According to r2SCAN on HSE06 geometries, a Ta dopant on a Hf site paired with an Al dopant on a Hf site (TaHf–AlHf) in ordered Hf0.5Zr0.5O2 (Pc) (polar orthorhombic phase, Hf and Zr in alternate (001) planes, charge +1, spin 1/2, about C1 symmetry, nucleus: Hf with 7 O at 2.02 to 2.47 Å, 2.47 Å from the atom with the most spin) (remark: the isotropic part lacks core polarization) has a ¹⁷⁷Hf isotropic hyperfine parameter a_iso of -9.47 MHz and a ¹⁷⁷Hf dipolar HFC A_dip (A∥ = A_iso + 2A_dip) of 0.30 MHz.
According to DD-PBE0 on HSE06 geometries, the N interstitial paired with a Zr dopant on a Hf site (N(i)–Zr(Hf)) in monoclinic hafnium(IV) oxide (charge 0, spin 1/2, about C1 symmetry, nucleus: Hf with 7 O at 2.09 to 2.29 Å and 1 N at 2.18 Å, 2.18 Å from the atom with the most spin) (remark: this charge is never the stable one; the isotropic part lacks core polarization) has a ¹⁷⁷Hf isotropic hyperfine parameter a_iso of -9.94 MHz and a ¹⁷⁷Hf dipolar HFC A_dip (A∥ = A_iso + 2A_dip) of 0.74 MHz.